We ran DFT-PBEsol on GeSi2C2Sn [Imm2] and found that its formation energy per atom is 0.2 eV per atom.

When Sb4N5 [I4/m] is calculated with PET-OMat-S (machine-learned potential), the V/N is 15 Å³/atom.